beta-SiC, B incorporated on the C sublattice neighboring B incorporated on the C sublattice, 3C polytype, charge +1, spin 1/2, about Cs symmetry, nucleus: Si with 3 C at 1.86 to 1.90 Å and 1 B at 2.14 Å, 2.14 Å from the atom with the most spin, mean of 2 alike by r2SCAN on HSE06 geometries (remark: probably depends on the cell's size; the isotropic part lacks core polarization) → ²⁹Si Fermi contact term -4.69 MHz, ²⁹Si anisotropic hyperfine parameter b (with A∥ = a + 2b) -4.07 MHz
diamond cubic Si in Fd-3m, substitutional Au neighboring substitutional Se, charge +2, spin 1/2, about Cs symmetry, nucleus: Si with 4 Si at 2.35 to 2.36 Å, 3.76 Å from the atom with the most spin, mean of 2 alike by PBEsol on HSE06 geometries (remark: the isotropic part lacks core polarization) → ²⁹Si Fermi contact term -15.6 MHz, ²⁹Si anisotropic hyperfine parameter b (with A∥ = a + 2b) -4.20 MHz